Computed values

| formula | space group | system | theory | remark | result |
|---|---|---|---|---|---|
| Ir2NiSi6 | Immm, No. 71 | - | DFT-LDA | - | density of states within about 0.2 eV of the Fermi level 0.254 states/eV per atom |
| Mn3Co3Sn2 | P4mm | +2.25% uniaxial strain along [100], other dimensions held | DFT (PBEsol) | not the ground state | density of states within about 0.2 eV of the Fermi level 1.149 states/eV per atom; spin polarisation near the Fermi level -34.82 %; largest spin moment on one atom 2.764 μB; energy relative to the unstrained cell 4.248 meV/atom; uniaxial stress, positive in tension 4.567 GPa |
| HgBiO2 | P4mm, No. 99 | - | r2SCAN meta-GGA | - | density of states within about 0.2 eV of the Fermi level 0.988 states/eV per atom; mean Fermi velocity 1.653 10⁵ m/s |
| MnP-type nickel monosilicide | Pnma, No. 62 | - | DFT (PBEsol) | - | density of states within about 0.2 eV of the Fermi level 0.256 states/eV per atom |
| TaSbSe5 | I4mm, No. 107 | - | MS2 | - | density of states within about 0.2 eV of the Fermi level 0.420 states/eV per atom |
| ordered GaP0.5Sb0.5 | R3m, No. 160 | (0001) in-plane biaxial strain of +1%, no out-of-plane cell relaxation | DFT (PBE) | - | density of states within about 0.2 eV of the Fermi level 0.053 states/eV per atom; energy relative to the unstrained cell 1.875 meV/atom; mean in-plane stress, positive in tension 1.306 GPa |
| RhCoPt2 | C2/m, No. 12 | +2% strain applied along the [001] axis | DFT (PBE) | - | density of states within about 0.2 eV of the Fermi level 1.360 states/eV per atom; mean Fermi velocity 3.006 10⁵ m/s; spin polarisation near the Fermi level -21.21 %; largest spin moment on one atom 2.002 μB |
| B4N3As | P3m1, No. 156 | - | DFT (PBEsol) | - | density of states within about 0.2 eV of the Fermi level 0.195 states/eV per atom |